## homogeneous gas-phase protolytic reaction between HfF4 and H2O2 producing Hf(OOH)F3 and HF
ωB97M-V//ωB97X-D3(BJ) results
remark: this method missed its lab check on transition metals' reaction enthalpies
ΔrH(298 K): 28.5 kJ/mol
ΔG_rxn (100 °C, 1 bar): 29.9 kJ/mol
ΔG_rxn (200 °C, 1 bar): 30.4 kJ/mol
ΔG_rxn (300 °C, 1 bar): 30.7 kJ/mol
ΔG_rxn (400 °C, 1 bar): 30.9 kJ/mol

## gas-phase reaction of Ru(CH2CHCH2)2 with Si2H6 giving the oxidative-addition product Ru(CH2CHCH2)2(SiH3)2
PW6B95-D3(BJ)//ωB97X-D3(BJ) results
remark: the same calculation in ωB97M-V missed its lab check on transition metals' reaction enthalpies
ΔrH(298 K): -200.0 kJ/mol

## gas-phase ligand exchange ScCp2Cl + Zn(C2H5)2 → Sc(C2H5)Cp2 + Zn(C2H5)Cl
PBE0-D3(BJ)//ωB97X-D3(BJ) results
remark: not checked against measurements
ΔrH(298 K): 59.1 kJ/mol

## gas-phase abstraction reaction of RhH(PF3)4 with NH2 to give Rh(PF3)4 and NH3
ωB97M-V//ωB97X-D3(BJ) results
remark: this method missed its lab check on transition metals' reaction enthalpies
ΔrH(298 K): -128.6 kJ/mol
ΔG_rxn (100 °C, 1 bar): -134.7 kJ/mol
ΔG_rxn (200 °C, 1 bar): -136.1 kJ/mol
ΔG_rxn (300 °C, 1 bar): -137.3 kJ/mol
ΔG_rxn (400 °C, 1 bar): -138.4 kJ/mol

## metathesis reaction Rh(CH3)2Cl + Al(CH3)3 → Rh(CH3)3 + Al(CH3)2Cl in the gas phase
PW6B95-D3(BJ)//ωB97X-D3(BJ) results
remark: not checked against measurements
ΔrH(298 K): -89.8 kJ/mol

## metathesis reaction Pt(CH2CHCH2)2 + Si2H6 → PtH(CH2CHCH2) + CH2CHCH2SiH2SiH3 in the gas phase
PW6B95-D3(BJ)//ωB97X-D3(BJ) results
remark: not checked against measurements
ΔrH(298 K): 107.5 kJ/mol

## homogeneous gas reaction Si(CH3)4 + SiF2 → CH3Si(CH3)2SiF2CH3 (bond insertion)
PBE0-D3(BJ)//ωB97X-D3(BJ) results
ΔrH(298 K): -150.6 kJ/mol

## the gas-phase protolysis W(CH3O)Cl5 + CH3OH → W(CH3O)2Cl4 + HCl
ωB97M-V//ωB97X-D3(BJ) results
remark: this method missed its lab check on transition metals' reaction enthalpies
ΔrH(298 K): -63.9 kJ/mol
ΔG_rxn (100 °C, 1 bar): -51.8 kJ/mol
ΔG_rxn (200 °C, 1 bar): -48.6 kJ/mol
ΔG_rxn (300 °C, 1 bar): -45.5 kJ/mol
ΔG_rxn (400 °C, 1 bar): -42.6 kJ/mol